An inhibitor layer of butanoic acid (bound by nPrCOOH + OH* → C4H7O2* + H2O) on amorphous SiO2 with 4.1 OH per nm² (1.45 nm² cell, 0.7 molecules per nm²) was studied in r²SCAN+rVV10 (remark: one patch of a glass that a learned potential made; the slab has a lower form), where its van der Waals footprint of the molecules as a fraction of the surface area equals 0.21, its diameter of the widest gap between adsorbed molecules equals 9.4 angstrom and its average adsorbate height above the surface (to the top atom of each molecule) equals 2.0 angstrom.
An inhibitor layer of methanethiol (bound by MeSH + OH* → CH3S* + H2O) on a-Al2O3 slab with 7.2 surface OH per nm² (1.11 nm² cell, 0.9 molecules per nm²) was studied in r²SCAN+rVV10 (remark: one patch of a glass that a learned potential made; the slab has a lower form), where its van der Waals footprint of the molecules as a fraction of the surface area equals 0.17, its diameter of the widest gap between adsorbed molecules equals 9.4 angstrom and its average adsorbate height above the surface (to the top atom of each molecule) equals 2.0 angstrom.